Simulation summary

ScCuOTe [#25], +2% isotropic strain within the (001) plane
functional: SevenNet-l3i5 (machine-learned potential)
strain-induced change in total energy: 7.595 meV per atom
direction-averaged in-plane stress σip (positive for tension): 3.216 GPa

In2AlSb3 [#156], [11-20] axis strained uniaxially by -1%
functional: LAK
strain-induced change in total energy: 0.770 meV per atom
stress along the uniaxial loading direction (positive for tension): -0.669 GPa

Ga2AlAs3 [#44], ε = +3% along [010], all other strain components zero
functional: PBEsol
strain-induced change in total energy: 7.959 meV per atom
stress along the uniaxial loading direction (positive for tension): 3.667 GPa

WMoSeS2Te, sheet, +1.6% uniaxial strain along a shortest lattice vector, other dimensions held
functional: Stillinger-Weber (force field)
strain-induced change in total energy: 2.402 meV per atom
in-plane uniaxial stress (+ tensile, − compressive): 1.521 N/m

SnS2 [I-42d], +2.4% biaxial strain in the (001) plane
functional: PBE
strain-induced change in total energy: 0.950 meV per atom
direction-averaged in-plane stress σip (positive for tension): 0.208 GPa

Sn5S4Se [#71], +2% equibiaxial strain in (001), other strain components zero
functional: PBE
strain-induced change in total energy: 7.378 meV per atom
direction-averaged in-plane stress σip (positive for tension): 2.269 GPa

SnBiSbTe4, sheet, -1% in-plane biaxial strain
functional: PBEsol
strain-induced change in total energy: 1.505 meV per atom
mean in-plane 2D stress (positive = tensile): -1.021 N/m

LuScSi2O7 [#5], +2.4% isotropic strain within the (100) plane
functional: MACE-MPA-0 (machine-learned potential)
strain-induced change in total energy: 10.20 meV per atom
direction-averaged in-plane stress σip (positive for tension): 5.540 GPa

MgZnO2 [#5], [010] axis strained uniaxially by +1.5%
functional: PBEsol
strain-induced change in total energy: 0.486 meV per atom
stress along the uniaxial loading direction (positive for tension): 0.872 GPa

α-quartz silicon(IV) oxide [#154], +0.5% isotropic strain within the (0001) plane
functional: r²SCAN
strain-induced change in total energy: -0.008 meV per atom
direction-averaged in-plane stress σip (positive for tension): 0.500 GPa

Ga2AlPAs2 [#44], [001] axis strained uniaxially by -1.2%
functional: PET-OMat-S+D3(BJ) (machine-learned potential)
strain-induced change in total energy: 0.750 meV per atom
stress along the uniaxial loading direction (positive for tension): -0.877 GPa

Sb2STe2 [#12], shear strain of +2.25% between the [010] and [100] directions
functional: PET-OMat-S+D3(BJ) (machine-learned potential)
strain-induced change in total energy: 1.130 meV per atom
τ: 0.560 GPa

Na2LiCo3O6 [#12], +3% isotropic strain within the (001) plane
functional: PBE
strain-induced change in total energy: 11.59 meV per atom
direction-averaged in-plane stress σip (positive for tension): 6.606 GPa

dhcp aluminium, +3% isotropic strain within the (0001) plane
functional: CHGNet 0.3.0 (machine-learned potential)
strain-induced change in total energy: 3.249 meV per atom
direction-averaged in-plane stress σip (positive for tension): 1.065 GPa

WMoO6 [P4mm], -1% biaxial strain in the (001) plane
functional: PBE
strain-induced change in total energy: 3.426 meV per atom
direction-averaged in-plane stress σip (positive for tension): -3.637 GPa

SnSiC2 [#115], -3% isotropic strain within the (110) plane
functional: PBEsol
strain-induced change in total energy: 23.73 meV per atom
direction-averaged in-plane stress σip (positive for tension): -10.17 GPa